DFT results

Formula  System  Method  Remark  d_min(Br_ads-Nb_surf) [Å]
HBr adsorbed on bare Nb(110)  coverage 0.81 per nm², intact  vdW-DF2  at best metastable, as a reacted form is lower in r2SCAN+rVV10  3.10